Calculated properties

| Formula | Case | Functional | Remark | Integrated IR absorption intensity per cell, summed over both in-plane polarisations [km/mol] |
|---|---|---|---|---|
| amorphous SiO₂ with 4.1 OH/nm² | band of the Si-O stretch of OH bonded to Si (mixed with the symmetric Si-O stretch of OH bonded to Si; motion of the slab's own bonds; the 3rd highest in wavenumber of 3 such; one mode per cell) at the reacting site after the step O-H* + SiMe3Cl → O-SiMe3* + HCl, A_cell = 1.5 nm² | PBEsol | not checked against measurements; one small patch, and a learned potential made the glass; the product may have lower forms; rough, from few k-points | 57 |